According to collision-limit rate theory on r2SCAN-D4//ωB97X-D3(BJ), the gas-phase ligand exchange HfH3I + BH3 → HfH4 + BH2I (remark: not checked against measurements; no saddle was found, and the real rate may be far lower; the pair may be trapped as a complex) has a log10 of the upper-bound bimolecular rate constant in cm³/(molecule·s) at 100 °C (high-pressure limit) of -27.7, a log10 of the upper-bound bimolecular rate constant in cm³/(molecule·s) at 200 °C (high-pressure limit) of -23.9, a log10 of the upper-bound bimolecular rate constant in cm³/(molecule·s) at 300 °C (high-pressure limit) of -21.3 and a log10 of the upper-bound bimolecular rate constant in cm³/(molecule·s) at 400 °C (high-pressure limit) of -19.6.
According to collision-limit rate theory on CCSD(T)//ωB97X-D3(BJ), the gas-phase conversion of HfH2I2 to HfH3I via protonolysis by H2 with release of HI (remark: the same calculation in ωB97M-V missed its lab check on rates; no saddle was found, and the real rate may be far lower) has a log10 of the upper-bound bimolecular rate constant in cm³/(molecule·s) at 100 °C (high-pressure limit) of -35.9, a log10 of the upper-bound bimolecular rate constant in cm³/(molecule·s) at 200 °C (high-pressure limit) of -30.0, a log10 of the upper-bound bimolecular rate constant in cm³/(molecule·s) at 300 °C (high-pressure limit) of -26.2 and a log10 of the upper-bound bimolecular rate constant in cm³/(molecule·s) at 400 °C (high-pressure limit) of -23.5.
According to collision-limit rate theory on CCSD(T)//ωB97X-D3(BJ), the gas-phase ligand exchange TaH3Cl2 + AlH3 → TaH4Cl + AlH2Cl (remark: not checked against measurements; no saddle was found, and the real rate may be far lower; the pair may be trapped as a complex) has a log10 of the upper-bound bimolecular rate constant in cm³/(molecule·s) at 100 °C (high-pressure limit) of -15.8, a log10 of the upper-bound bimolecular rate constant in cm³/(molecule·s) at 200 °C (high-pressure limit) of -14.2, a log10 of the upper-bound bimolecular rate constant in cm³/(molecule·s) at 300 °C (high-pressure limit) of -13.1 and a log10 of the upper-bound bimolecular rate constant in cm³/(molecule·s) at 400 °C (high-pressure limit) of -12.4.
At the collision-limit rate theory on PW6B95-D3(BJ)//ωB97X-D3(BJ) level, the gas-phase ligand exchange AlF3 + GeH4 → AlHF2 + GeH3F (remark: not checked against measurements; no saddle was found, and the real rate may be far lower) shows a log10 of the upper-bound bimolecular rate constant in cm³/(molecule·s) at 100 °C (high-pressure limit) of -23.5, a log10 of the upper-bound bimolecular rate constant in cm³/(molecule·s) at 200 °C (high-pressure limit) of -20.3, a log10 of the upper-bound bimolecular rate constant in cm³/(molecule·s) at 300 °C (high-pressure limit) of -18.1 and a log10 of the upper-bound bimolecular rate constant in cm³/(molecule·s) at 400 °C (high-pressure limit) of -16.6.
At the collision theory for hard spheres 5 Å across level, the gas-phase reaction between ScCl3 and SiHCl yielding the insertion product Sc(SiHCl2)Cl2 (remark: not checked against measurements; no saddle was found, and the real rate may be far lower; may be far slower at low pressure) shows a log10 of the upper-bound bimolecular rate constant in cm³/(molecule·s) at 100 °C (high-pressure limit) of -9.5, a log10 of the upper-bound bimolecular rate constant in cm³/(molecule·s) at 200 °C (high-pressure limit) of -9.4, a log10 of the upper-bound bimolecular rate constant in cm³/(molecule·s) at 300 °C (high-pressure limit) of -9.4 and a log10 of the upper-bound bimolecular rate constant in cm³/(molecule·s) at 400 °C (high-pressure limit) of -9.4.
According to collision-limit rate theory on r2SCAN-D4//ωB97X-D3(BJ), AlF3 + Ga(CH3)3 → Al(CH3)F2 + Ga(CH3)2F (gas-phase ligand exchange) (remark: not checked against measurements; no saddle was found, and the real rate may be far lower; the pair may be trapped as a complex) has a log10 of the upper-bound bimolecular rate constant in cm³/(molecule·s) at 100 °C (high-pressure limit) of -12.7, a log10 of the upper-bound bimolecular rate constant in cm³/(molecule·s) at 200 °C (high-pressure limit) of -11.7, a log10 of the upper-bound bimolecular rate constant in cm³/(molecule·s) at 300 °C (high-pressure limit) of -11.1 and a log10 of the upper-bound bimolecular rate constant in cm³/(molecule·s) at 400 °C (high-pressure limit) of -10.7.
At the collision-limit rate theory on PBE0-D3(BJ)//ωB97X-D3(BJ) level, the gas-phase conversion of WH3(O)F to WH4(O) via protonolysis by H2 with release of HF (remark: the same calculation in ωB97M-V missed its lab check on rates; no saddle was found, and the real rate may be far lower) shows a log10 of the upper-bound bimolecular rate constant in cm³/(molecule·s) at 100 °C (high-pressure limit) of -33.3, a log10 of the upper-bound bimolecular rate constant in cm³/(molecule·s) at 200 °C (high-pressure limit) of -27.9, a log10 of the upper-bound bimolecular rate constant in cm³/(molecule·s) at 300 °C (high-pressure limit) of -24.4 and a log10 of the upper-bound bimolecular rate constant in cm³/(molecule·s) at 400 °C (high-pressure limit) of -21.9.
At the collision theory for hard spheres 5 Å across level, the gas-phase oxidative addition Ir(hfac)(CO) + SiH2Cl2 → Ir(SiH2Cl)(hfac)Cl(CO) (hfac: hexafluoroacetylacetonate) (remark: not checked against measurements; no saddle was found, and the real rate may be far lower; one step's saddle wasn't found in DFT; may be far slower at low pressure) shows a log10 of the upper-bound bimolecular rate constant in cm³/(molecule·s) at 100 °C (high-pressure limit) of -9.6, a log10 of the upper-bound bimolecular rate constant in cm³/(molecule·s) at 200 °C (high-pressure limit) of -9.6, a log10 of the upper-bound bimolecular rate constant in cm³/(molecule·s) at 300 °C (high-pressure limit) of -9.5 and a log10 of the upper-bound bimolecular rate constant in cm³/(molecule·s) at 400 °C (high-pressure limit) of -9.5.
According to collision-limit rate theory on ωB97M-V//ωB97X-D3(BJ), Ti(CH3)3F + Al(CH3)3 → Ti(CH3)4 + Al(CH3)2F (gas-phase ligand exchange) (remark: not checked against measurements; no saddle was found, and the real rate may be far lower) has a log10 of the upper-bound bimolecular rate constant in cm³/(molecule·s) at 100 °C (high-pressure limit) of -13.8, a log10 of the upper-bound bimolecular rate constant in cm³/(molecule·s) at 200 °C (high-pressure limit) of -12.8, a log10 of the upper-bound bimolecular rate constant in cm³/(molecule·s) at 300 °C (high-pressure limit) of -12.2 and a log10 of the upper-bound bimolecular rate constant in cm³/(molecule·s) at 400 °C (high-pressure limit) of -11.7.
According to collision-limit rate theory on ωB97M-V//ωB97X-D3(BJ), the gas-phase ligand exchange Hf(CH3O)(CH3)3 + Al(CH3)3 → Hf(CH3)4 + Al(CH3O)(CH3)2 (remark: not checked against measurements; no saddle was found, and the real rate may be far lower) has a log10 of the upper-bound bimolecular rate constant in cm³/(molecule·s) at 100 °C (high-pressure limit) of -17.4, a log10 of the upper-bound bimolecular rate constant in cm³/(molecule·s) at 200 °C (high-pressure limit) of -15.7, a log10 of the upper-bound bimolecular rate constant in cm³/(molecule·s) at 300 °C (high-pressure limit) of -14.5 and a log10 of the upper-bound bimolecular rate constant in cm³/(molecule·s) at 400 °C (high-pressure limit) of -13.7.
At the collision-limit rate theory on r2SCAN-D4//ωB97X-D3(BJ) level, TaH3I2 + BH3 → TaH4I + BH2I (gas-phase ligand exchange) (remark: not checked against measurements; no saddle was found, and the real rate may be far lower; the pair may be trapped as a complex) shows a log10 of the upper-bound bimolecular rate constant in cm³/(molecule·s) at 100 °C (high-pressure limit) of -25.5, a log10 of the upper-bound bimolecular rate constant in cm³/(molecule·s) at 200 °C (high-pressure limit) of -21.9, a log10 of the upper-bound bimolecular rate constant in cm³/(molecule·s) at 300 °C (high-pressure limit) of -19.5 and a log10 of the upper-bound bimolecular rate constant in cm³/(molecule·s) at 400 °C (high-pressure limit) of -17.8.
According to collision-limit rate theory on CCSD(T)//ωB97X-D3(BJ), the gas-phase protolysis Ni(NH2)Cl + NH3 → Ni(NH2)2 + HCl (remark: the same calculation in ωB97M-V missed its lab check on rates; no saddle was found, and the real rate may be far lower; a large T1 diagnostic) has a log10 of the upper-bound bimolecular rate constant in cm³/(molecule·s) at 100 °C (high-pressure limit) of -23.7, a log10 of the upper-bound bimolecular rate constant in cm³/(molecule·s) at 200 °C (high-pressure limit) of -20.6, a log10 of the upper-bound bimolecular rate constant in cm³/(molecule·s) at 300 °C (high-pressure limit) of -18.7 and a log10 of the upper-bound bimolecular rate constant in cm³/(molecule·s) at 400 °C (high-pressure limit) of -17.2.